Computed values

reaction Ru(PhEt)(chd)* → Ru(cyclo[C(CHCH3)CHCHCHCHCH])(chd)* + H* on Ru(0001) precovered with 7.5 NH per nm², 1.59 nm² cell, PhEt: ethylbenzene, chd: 1,3-cyclohexadiene; rev-vdW-DF2 (remark: this method missed its lab check on clean surfaces' barriers); Ea from the adsorbed reactant: 0.54 eV
BN(CH₃)₂* → N(CH₃)₂* + B* on Mo(111); r2SCAN+rVV10//rev-vdW-DF2 (remark: the same calculation in rev-vdW-DF2 missed its lab check); Ea from the adsorbed reactant: 1.11 eV